Compound & System & Method & net Bader charge on N in the ground state [e] & Bader charge difference Δq of N (defective minus pristine crystal) [e] \\
\hline
beta-silicon nitride & Si-site Ge next to N-site O, charge +1, on the N site with 3 Si at 1.73 Å, atom: N with 2 Si at 1.73 to 1.74 Å and 1 Ge at 1.79 Å, 1.8 Å from the defect & r2SCAN & -2.07 & 0.26 \\